First-principles data

crystal; symmetry; case; method; average nearest-neighbor distance [angstrom]; z_max − z_min of the slab's atomic positions [angstrom]; minimum nearest-neighbour distance [angstrom]
Au2Cu8Ge; C2/m; (110) face, film 9.6 angstroms in thickness; r2SCAN meta-GGA; 2.489; 8.369; 2.413
Ge2STe; P21/m; (010) face, film 4.0 angstroms in thickness; HSE06 hybrid DFT; 2.504; 2.025; 2.382
Au2Si2Tb; I4/mmm; (100) face, film 6.4 angstroms in thickness; DFT (PBEsol); 2.570; 4.599; 2.360
VPtGa; I4mm; (110) surface, 7.8 Å film; r2SCAN meta-GGA; 2.544; 6.465; 2.527
C4MoTi3; R-3m; (11-20) face, film 7.6 angstroms in thickness; r2SCAN meta-GGA; 2.069; 6.185; 1.987
As3BaMn3; P63/m; (0001) face, film 10.2 angstroms in thickness; DFT (PBEsol); 2.473; 8.386; 2.243
Pb3S2Se; P21/m; (100) face, film 14.6 angstroms in thickness; r2SCAN meta-GGA; 2.818; 13.69; 2.686
MnNb4Ta3; P4/mmm; (110) face, film 9.1 angstroms in thickness; r2SCAN meta-GGA; 2.665; 6.873; 2.438